Computed values

EV93 gives monoclinic CuNiO2 in C2/m a D(E) averaged from about 0.4 eV below to about 0.4 eV above E_F of 0.454 states/eV per atom, a spin polarization P close to the Fermi level of 90.82 % and a largest local magnetic moment (spin contribution) of 0.892 μB.
HSE06 hybrid DFT gives Cd substituting for W (6-fold site) in W5Si3 in C2/c (1 in 20) a D(E) averaged from about 0.4 eV below to about 0.4 eV above E_F of 0.424 states/eV per atom.
r2SCAN+D3(BJ)-ATM predicts that a substitutional Si impurity at the Al site (SiAl) in tetragonal TaW6Al in P4/mmm (1 in 4) has a D(E) averaged from about 0.4 eV below to about 0.4 eV above E_F of 0.640 states/eV per atom.
HISS gives a substitutional Re impurity at the Mo site (ReMo) (site 1 of 2) in hexagonal Mo2Ir3Co3 in P-6m2 (1 in 6) a D(E) averaged from about 0.4 eV below to about 0.4 eV above E_F of 0.342 states/eV per atom, a spin polarization P close to the Fermi level of 1.53 %, a net spin magnetic moment per cell of 17.66 μB and a largest local magnetic moment (spin contribution) of 2.272 μB.
r2SCAN meta-GGA predicts that tetragonal Ca2RhAgN in P4/mmm has a D(E) averaged from about 0.4 eV below to about 0.4 eV above E_F of 0.358 states/eV per atom.
OFR2 predicts that a substitutional Sb impurity at the As site (SbAs) in tetragonal Y2ScAs2 in P4/mbm (1 in 12) has a D(E) averaged from about 0.4 eV below to about 0.4 eV above E_F of 0.726 states/eV per atom.
vdW-DF-cx gives a neutral Pt vacancy (site 3 of 3) in SrPt3 in R-3m (36-atom cell) a D(E) averaged from about 0.4 eV below to about 0.4 eV above E_F of 0.603 states/eV per atom.
DFT (PBEsol) predicts that a substitutional Hf impurity at the Ti site (HfTi) (next to 2 C and 4 N) in monoclinic Ti3Nb2CN4 in C2/m (16.7% Hf) (remark: doubtful: the cells may differ in a second way, such as a distortion that only some of them made, so their differences needn't come from the stated change) has a D(E) averaged from about 0.4 eV below to about 0.4 eV above E_F of 0.365 states/eV per atom.
DFT (PBEsol) gives a substitutional Ca impurity at the Sr site (CaSr) in orthorhombic Sr2PdCu3Sn4 in C222 (1 in 6) a D(E) averaged from about 0.4 eV below to about 0.4 eV above E_F of 0.442 states/eV per atom.
r2SCAN meta-GGA predicts that a substitutional Ge impurity at the Bi site (GeBi) in orthorhombic Sc2SbBi in Pbcm (1 in 8) has a D(E) averaged from about 0.4 eV below to about 0.4 eV above E_F of 0.203 states/eV per atom.
HSE06 hybrid DFT gives cubic Co26Pb in Fm-3m a D(E) averaged from about 0.4 eV below to about 0.4 eV above E_F of 0.396 states/eV per atom, a spin polarization P close to the Fermi level of -43.20 % and a largest local magnetic moment (spin contribution) of 2.001 μB.
rMS-RPBEl gives Zr substituting for Sc (site 2 of 2) in MgSc4In3 in Pmma (1 in 16) a D(E) averaged from about 0.4 eV below to about 0.4 eV above E_F of 0.781 states/eV per atom.
r2SCAN meta-GGA predicts that the neutral H interstitial (H_{i}) in tetragonal LaZnSi in I41md (30-atom cell) has a D(E) averaged from about 0.4 eV below to about 0.4 eV above E_F of 0.512 states/eV per atom.
LAK predicts that trigonal LiMg2Ni3H9 in P-3m1 has a D(E) averaged from about 0.4 eV below to about 0.4 eV above E_F of 0.134 states/eV per atom.
HSE06 hybrid DFT gives Al substituting for Sn (9-fold site) in Ca3Ni2Sn4 in C2/m (1 in 16) a D(E) averaged from about 0.4 eV below to about 0.4 eV above E_F of 0.374 states/eV per atom.
OFR2 gives Ba4CaSn3O12 in Im-3m a D(E) averaged from about 0.4 eV below to about 0.4 eV above E_F of 0.729 states/eV per atom.
HSE03 predicts that a neutral vanadium monovacancy (v_{V}) in tetragonal TaV2W3 in P4/mmm (24-atom cell) has a D(E) averaged from about 0.4 eV below to about 0.4 eV above E_F of 0.735 states/eV per atom.
r2SCAN meta-GGA gives MnNiZn4Cd2 in P4/mmm a D(E) averaged from about 0.4 eV below to about 0.4 eV above E_F of 0.342 states/eV per atom, a spin polarization P close to the Fermi level of -13.63 % and a largest local magnetic moment (spin contribution) of 3.698 μB.
optB88-vdW predicts that a substitutional Pt impurity at the Ni site (PtNi) in tetragonal NiGa5 in I4/mcm (1 in 4) (remark: doubtful) has a D(E) averaged from about 0.4 eV below to about 0.4 eV above E_F of 0.253 states/eV per atom.
vdW-DF2 gives monoclinic Sc2Pd2Pt2Zn3 in Cm a D(E) averaged from about 0.4 eV below to about 0.4 eV above E_F of 0.356 states/eV per atom.
vdW-DF3-opt1 gives trigonal CV2 in P-3m1 a D(E) averaged from about 0.4 eV below to about 0.4 eV above E_F of 0.623 states/eV per atom.
TASK predicts that a substitutional Pt impurity at the Ir site (PtIr) (next to 12 Ir) in hexagonal RuIr3 in P-6m2 (1 in 27) has a D(E) averaged from about 0.4 eV below to about 0.4 eV above E_F of 0.973 states/eV per atom.
HSE06 hybrid DFT predicts that orthorhombic ZrTi2N4 in Cmcm has a D(E) averaged from about 0.4 eV below to about 0.4 eV above E_F of 0.031 states/eV per atom.
r2SCAN meta-GGA predicts that a substitutional Li impurity at the Al site (LiAl) in CsCl-type IrAl (1 in 16) has a D(E) averaged from about 0.4 eV below to about 0.4 eV above E_F of 0.108 states/eV per atom.